DFT results

| compound | system | method | remark | E_rel of the parent crystal (reference: bulk monoclinic P21/c) [meV per cation] |
|---|---|---|---|---|
| a free-standing (110) film of 6 cation layers cut from tetragonal (P42/nmc) HfO2 | indexed on a 3.6 × 3.6 × 5.2 Å cell, 2×1 cell, bare, held to its symmetry | HSE06 on r²SCAN+rVV10 geometries | not checked against measurements | 154.7 |